First-principles data

formula, symmetry, theory, calculated band-gap energy [eV]
BaBr6CsSc, P-31c, HSE06, 4.93
Li11GeAs5, Cm, HSE06, 0.19